First-principles data

Calculations on LaYRh2 in Pm with BLYP (remark: doubtful: it includes the strain energy of another functional's geometry) yield an energy of mixing from LaRh and YRh in the Cmcm structure of 12.48 meV/atom.